r²SCAN run on Mg₅Si₃ [Fmmm], Al-on-Si substitution (5-fold site), site fraction 1/12 finished: lattice constant a = 9.539 Å, lattice constant b = 9.628 Å, c lattice constant = 13.57 Å, d_avg (doped site to nearest atom) = 2.395 Å, relative change in volume per atom = 0.790 %
PET-OMat-S (machine-learned potential) run on Y₂Rh₃Si [P6₃/mmc] finished: lowest zone-center optical phonon frequency (negative if imaginary) = 70.07 cm-1
r2SCAN+D3(BJ)-ATM run on BiSeO3Cl [P212121], neutral O interstitial, 24-atom cell, from the pure elements finished: formation energy = 0.68 eV
HSE run on orthorhombic AgInSe₂, (100) slab, 11.0 Å thick finished: average nearest-neighbor distance = 2.558 Å, film thickness t from the outermost nuclear positions = 9.340 Å, minimum atomic pair distance r_min = 2.509 Å
PET-OMAD-S (machine-learned potential) run on Ta₆Nb₂CN₃ [P2/m], Sb-on-Nb substitution, site fraction 1/4 finished: ΔE_sub = 3.48 eV
GGA-PBEsol run on InGa3N2Sb2 [Cm], (010) surface, 5.7 Å film finished: VBM depth below vacuum = 4.97 eV
HSE run on Rh₂Cu₅ [C2/c], (110) slab, 8.3 Å thick finished: electron work function = 4.67 eV
HSE run on Nb₃In [Pm-3n], Fe-on-Nb substitution, site fraction 1/24 (remark: doubtful) finished: net spin magnetic moment per cell = 3.478 μB
r2SCAN+rVV10 run on TiWCo₃Al₃ [P-4m2] finished: electronic density of states near the Fermi level (within about 0.4 eV) = 0.563 states/eV per atom, spin polarization around the Fermi energy = -26.80 %, maximum spin magnetic moment on a single atom = 1.829 μB
r2SCAN+SOC run on Y₃SeS₂ [P-3m1] finished: electronic density of states near the Fermi level (within about 0.4 eV) = 0.468 states/eV per atom
GGA-PBEsol run on Hf₂Sn [I4/mmm] finished: enthalpy of formation = -0.38 eV per atom
GGA-PBEsol run on AgGaS2 [Pmn21], (100) surface, 3.9 Å film finished: calculated minimum direct energy gap = 1.779 eV; vs lab value: bulk AgGaS2 (I-42d): band gap = 2.7 eV (300 K, thermal gap)